Simulation summary

the gas-phase dissociative electron attachment e⁻ + MoCl3(NEt2) → MoCl3⁻ + NEt2 was studied in PBE0-D3(BJ)//ωB97X-D3(BJ) (remark: not checked against measurements), where its thermodynamic energy threshold E$_{thr}$ at 0 K equals 0.46 eV.

the gas-phase dissociative ionization e⁻ + CuCp(NMe3) → CuCp + NMe3⁺ + 2 e⁻ was studied in ωB97M-V//ωB97X-D3(BJ) (remark: not checked against measurements), where its thermodynamic energy threshold E$_{thr}$ at 0 K equals 9.24 eV.

the reaction ZrCl(NH$_{2}$)(g) + e⁻ → Zr(NH$_{2}$)(g) + Cl⁻(g) was studied in ωB97M-V//ωB97X-D3(BJ) (remark: not checked against measurements; a ground state's spin is unsure), where its thermodynamic energy threshold E$_{thr}$ at 0 K equals 1.54 eV.

the WCl + F⁺ + 2e⁻ channel in the electron ionization of gas-phase WFCl was studied in r²SCAN-D4//ωB97X-D3(BJ) (remark: not checked against measurements; includes a large, rough spin-orbit shift; a ground state's spin is unsure), where its thermodynamic energy threshold E$_{thr}$ at 0 K equals 23.18 eV.

H-atom loss on electron ionization of gaseous RuHCl3 (products: RuCl3⁺ + H + 2 e⁻) was studied in CCSD(T)//ωB97X-D3(BJ) (remark: not checked against measurements; some of this molecule's thresholds have a large triples correction; a ground state's spin is unsure), where its thermodynamic energy threshold E$_{thr}$ at 0 K equals 11.90 eV.

dissociative electron attachment to gas-phase InOBr yielding InO⁻ + Br was studied in B2GP-PLYP-D3(BJ)//ωB97X-D3(BJ) (remark: not checked against measurements), where its thermodynamic energy threshold E$_{thr}$ at 0 K equals 0.46 eV.

Within ωB97M-V//ωB97X-D3(BJ), dissociative electron attachment to gas-phase SnCl$_{2}$(CO) yielding SnCl(CO)⁻ + Cl (remark: not checked against measurements) is found to have a thermodynamic energy threshold E$_{thr}$ at 0 K of 2.59 eV.

the gas-phase dissociative electron attachment e⁻ + SiHEt2 → SiEt2 + H⁻ was studied in ωB97M-V//ωB97X-D3(BJ) (remark: not checked against measurements), where its thermodynamic energy threshold E$_{thr}$ at 0 K equals 1.91 eV.

Within ωB97M-V//ωB97X-D3(BJ), the CF$_{3}$CH(CF$_{2}$)OH + F⁺ + 2e⁻ channel in the electron ionization of gas-phase (CF$_{3}$)$_{2}$CHOH (parent molecule: hexafluoroisopropanol) is found to have a thermodynamic energy threshold E$_{thr}$ at 0 K of 22.79 eV.

Within B2GP-PLYP-D3(BJ)//ωB97X-D3(BJ), the gas-phase dissociative ionization e⁻ + SnCl3(OPh) → SnCl3⁺ + OPh + 2 e⁻ (remark: not checked against measurements; spin-contaminated) is found to have a thermodynamic energy threshold E$_{thr}$ at 0 K of 11.24 eV.

the gas-phase dissociative ionization e⁻ + SiH2(NHMe2) → SiH(NHMe2)⁺ + H + 2 e⁻ was studied in B2GP-PLYP-D3(BJ)//ωB97X-D3(BJ) (remark: not checked against measurements), where its thermodynamic energy threshold E$_{thr}$ at 0 K equals 9.22 eV.

Within ωB97M-V//ωB97X-D3(BJ), the gas-phase dissociative electron attachment e⁻ + Si(NMe2)(OH) → Si(OH)⁻ + NMe2 (remark: not checked against measurements) is found to have a thermodynamic energy threshold E$_{thr}$ at 0 K of 3.73 eV.

the gas-phase dissociative ionization e⁻ + EtCOMe → CH3CHC(O)CH3⁺ (rearranged) + H + 2 e⁻ (parent molecule: 2-butanone) was studied in B2GP-PLYP-D3(BJ)//ωB97X-D3(BJ) (remark: this method's mean absolute error is over its lab check's limit), where its thermodynamic energy threshold E$_{thr}$ at 0 K equals 10.69 eV.

the gas-phase dissociative ionization e⁻ + GaMe(dmae) → Ga(dmae) + CH3⁺ + 2 e⁻ (dmae: 2-dimethylaminoethoxo) was studied in ωB97M-V//ωB97X-D3(BJ) (remark: not checked against measurements), where its thermodynamic energy threshold E$_{thr}$ at 0 K equals 10.77 eV.

Within PBE0-D3(BJ)//ωB97X-D3(BJ), the CFBrI + H⁺ + 2e⁻ channel in the electron ionization of gas-phase CHFBrI is found to have a thermodynamic energy threshold E$_{thr}$ at 0 K of 17.51 eV.

Within CCSD(T)//ωB97X-D3(BJ), dissociative electron ionisation of isolated InH(NH$_{2}$) (products: InH, NH$_{2}$⁺, 2 e⁻) (remark: not checked against measurements) is found to have a thermodynamic energy threshold E$_{thr}$ at 0 K of 12.73 eV.

the gas-phase dissociative ionization e⁻ + Si(NH2)(OMe) → Si(NH2)⁺ + OCH3 + 2 e⁻ was studied in PBE0-D3(BJ)//ωB97X-D3(BJ) (remark: not checked against measurements), where its thermodynamic energy threshold E$_{thr}$ at 0 K equals 11.32 eV.

Within B2GP-PLYP-D3(BJ)//ωB97X-D3(BJ), the gas-phase dissociative electron attachment e⁻ + ZrMe → Zr⁻ + CH3 (remark: not checked against measurements; a ground state's spin is unsure; spin-contaminated; an atom's spin-orbit lowering may be too small) is found to have a thermodynamic energy threshold E$_{thr}$ at 0 K of 2.30 eV.

Within PBE0-D3(BJ)//ωB97X-D3(BJ), the gas-phase dissociative ionization e⁻ + AlCl2(OSiH3) → AlCl2 + SiH3O⁺ (rearranged) + 2 e⁻ (remark: not checked against measurements) is found to have a thermodynamic energy threshold E$_{thr}$ at 0 K of 11.70 eV.

the gas-phase dissociative ionization e⁻ + GeMe2I2 → GeMeI2 + CH3⁺ + 2 e⁻ was studied in CCSD(T)//ωB97X-D3(BJ) (remark: not checked against measurements), where its thermodynamic energy threshold E$_{thr}$ at 0 K equals 13.04 eV.

Within ωB97M-V//ωB97X-D3(BJ), the reaction SiFCl$_{2}$I(g) + e⁻ → SiCl$_{2}$I(g) + F⁻(g) (remark: not checked against measurements) is found to have a thermodynamic energy threshold E$_{thr}$ at 0 K of 3.14 eV.

Within ωB97M-V//ωB97X-D3(BJ), the electron-induced dipolar dissociation of gaseous SiH$_{3}$(NCO) into H⁻ and SiH$_{2}$(NCO)⁺ (remark: not checked against measurements) is found to have a thermodynamic energy threshold E$_{thr}$ at 0 K of 10.61 eV.

the gas-phase ion-pair formation e⁻ + SiHEt → SiEt⁺ + H⁻ + e⁻ was studied in PBE0-D3(BJ)//ωB97X-D3(BJ) (remark: not checked against measurements), where its thermodynamic energy threshold E$_{thr}$ at 0 K equals 9.31 eV.

Within B2GP-PLYP-D3(BJ)//ωB97X-D3(BJ), the gas-phase dissociative electron attachment e⁻ + MgMeCl → MgMe⁻ + Cl (remark: not checked against measurements) is found to have a thermodynamic energy threshold E$_{thr}$ at 0 K of 4.06 eV.